Calculated properties

Compound & Case & Method & Remark & ν_O-H (harmonic) [cm-1] & d_O-H [angstrom] & Bader charge of the hydrogen atom [e] \\
\hline
interstitial H in amorphous In-Hf oxide (In:Hf = 5:1) & charge +1, as a hydroxyl whose O is bonded to In at 2.14 Å, In at 2.18 Å, In at 2.59 Å, with the next O 1.44 Å from H & r2SCAN & a learned potential made the glass; this method's wavenumbers just missed their lab check & 2414 & 1.031 & 0.62 \\
hydrogen interstitial defect in a-In-Sn-O, In/Sn = 5/1 & +1 charge, hydroxyl H on an O linked to In at 2.18, 2.22, 2.32 Å, next O at 1.52 Å from H & r2SCAN & a learned potential made the glass; this method's wavenumbers just missed their lab check & 2529 & 1.028 & 0.63 \\